Computed values

Ag₁₂GeO₁₆S₂Sn (I4̄m2); MACE-MPA-0 (machine-learned potential); energy of formation -0.84 eV/atom